Q: What does r2SCAN meta-GGA give for an O vacancy–NH complex near the amorphous SiO2/amorphous InGaZnO4 interface (model 2) (within non-crystalline InGaZnO4, 1.2 Å from interface no. 1) (remark: one site in one model; this method missed its lab check)?
A: The N–H separation at charge state 0 is 1.019 angstrom, the harmonic N-H bond-stretching frequency, q = 0 is 3448 cm⁻¹, the anharmonic nitrogen-hydrogen stretching wavenumber, charge 0 is 3295 cm⁻¹, the harmonic N-D stretch wavenumber at charge state 0 is 2520 cm⁻¹ and the anharmonically corrected N-D stretch wavenumber for charge state 0 is 2438 cm⁻¹.

Task: estimate the r2SCAN meta-GGA result for a Si dangling bond (backed by three Si, a model of the Pb1 centre) with added NH2 near the interface of SiO2 on Si(001) (at a depth of 0.7 Å in the Si from interface 2) (remark: one site in one model; this method missed its lab check).
Answer: N–H separation at charge state 0 1.010 angstrom, harmonic N-H bond-stretching frequency, q = 0 3575 cm⁻¹, anharmonic nitrogen-hydrogen stretching wavenumber, charge 0 3429 cm⁻¹, harmonic N-D stretch wavenumber at charge state 0 2612 cm⁻¹ and anharmonically corrected N-D stretch wavenumber for charge state 0 2533 cm⁻¹